Calculated properties

When plasma-free ALD of Rh onto Rh(100) from (η5-MeC5H4)Rh(η4-1,3-C6H8) and O2, dosed in that order (doses: 10 Pa for 2 s then 100 Pa for 10 s, with 5 s purges, chd: 1,3-cyclohexadiene) is calculated with a mean-field microkinetic model on RPBE//rev-vdW-DF2 (worse than guessing on published processes) (remark: this model missed its lab check; the model has no sink for the precursor's carbon, so any that stays limits growth; saturation is unsure, as dense layers rebuild the surface; no growth of Rh, with solid RhO2 favoured; that may be false, as this functional puts deposition too far uphill), the net Rh growth per cycle (100 °C) is 0.0051 atoms/nm².